Simulation summary

Within r2SCAN+rVV10, a free-standing (100) film of 12 cation layers cut from tetragonal (P42/nmc) ZrO2 (indexed on a 3.6 × 3.6 × 5.2 Å cell, bare) (remark: not checked against measurements) is found to have a surface stress σ_s parallel to the 5.20 Å side of the cell (+ tensile, − compressive) of -5.32 N/m, a surface stress f_⊥ (perpendicular to the 5.20 Å cell edge, positive for tension) of 8.59 N/m and an unsigned shear surface stress along the cell's 5.20 Å side of 0.05 N/m. Within r2SCAN+rVV10, a wurtzite ZnO (11-20) slab model (space group P63mc, 8 cation layers, no substrate) (bare) (remark: not checked against measurements) is found to have a surface stress σ_s parallel to the 5.20 Å side of the cell (+ tensile, − compressive) of -0.80 N/m, a surface stress f_⊥ (perpendicular to the 5.20 Å cell edge, positive for tension) of -0.30 N/m and an unsigned shear surface stress along the cell's 5.20 Å side of 0.00 N/m.